Calculated properties

NH3 adsorbed on the bare (100) facet of Cu, molecular adsorbate, areal density 0.99 nm⁻² / rev-vdW-DF2 / shortest bond from adsorbate N to surface Cu: 2.09 Å